Calculated properties

- La3SbS6 (Cmc21): r2SCAN r2SCAN-calculated gap in the absence of spin-orbit effects 1.56 eV
- clinopyroxene ZnCaGe2O6: r2SCAN r2SCAN-calculated gap in the absence of spin-orbit effects 3.29 eV
- Bi3YSe6 (#11): r2SCAN r2SCAN-calculated gap in the absence of spin-orbit effects 1.16 eV
- K4BaV2S8 (Ibam): r2SCAN r2SCAN-calculated gap in the absence of spin-orbit effects 1.78 eV
- Ga2AgRbCl8 (#147): r2SCAN r2SCAN-calculated gap in the absence of spin-orbit effects 3.58 eV
- Rh3TeBr7 (#156): r2SCAN r2SCAN-calculated gap in the absence of spin-orbit effects 1.25 eV
- CdSiN2 (#33): r2SCAN r2SCAN-calculated gap in the absence of spin-orbit effects 1.99 eV
- InSeO3F (#2): r2SCAN r2SCAN-calculated gap in the absence of spin-orbit effects 3.64 eV
- LaCuTe2 (P-421m): r2SCAN r2SCAN-calculated gap in the absence of spin-orbit effects 1.22 eV
- SnCe2K2Se6 (#12): r2SCAN r2SCAN-calculated gap in the absence of spin-orbit effects 0.47 eV
- Cs3VO2S2 (Imm2): r2SCAN r2SCAN-calculated gap in the absence of spin-orbit effects 2.66 eV
- Y6C3SeS2 (#12): r2SCAN r2SCAN-calculated gap in the absence of spin-orbit effects 0.12 eV
- SnFr2O3 (#63): r2SCAN r2SCAN-calculated gap in the absence of spin-orbit effects 2.84 eV
- Rb2Mo3O12Se (#173): r2SCAN r2SCAN-calculated gap in the absence of spin-orbit effects 2.89 eV
- CsRbAg2Br4 (P4/mmm): r2SCAN r2SCAN-calculated gap in the absence of spin-orbit effects 0.60 eV
- GaTlFr2Cl6 (#225): r2SCAN r2SCAN-calculated gap in the absence of spin-orbit effects 2.80 eV
- AgCs2ClF8 (#71): r2SCAN r2SCAN-calculated gap in the absence of spin-orbit effects 1.87 eV
- UK2O3S (#71): r2SCAN r2SCAN-calculated gap in the absence of spin-orbit effects 2.04 eV
- C20H8O6 (#109): r2SCAN r2SCAN-calculated gap in the absence of spin-orbit effects 1.68 eV
- C6H4BrNO (P21/c): r2SCAN r2SCAN-calculated gap in the absence of spin-orbit effects 2.91 eV
- MgAcGeBr (#166): r2SCAN r2SCAN-calculated gap in the absence of spin-orbit effects 1.15 eV
- ZnFrF3 (#221): r2SCAN r2SCAN-calculated gap in the absence of spin-orbit effects 4.25 eV
- In2TlKTe4 (#97): r2SCAN r2SCAN-calculated gap in the absence of spin-orbit effects 1.51 eV
- LaLiOTe (#129): r2SCAN r2SCAN-calculated gap in the absence of spin-orbit effects 2.64 eV